We ran PBEsol on Ti6GaSn (P-6m2) and found that its formation energy is -0.3 eV per atom.
We ran r2SCAN+U on neutral V_Mn in MnTiO3-I (manganese-rich environment) and found that its formation energy is 4.4 eV.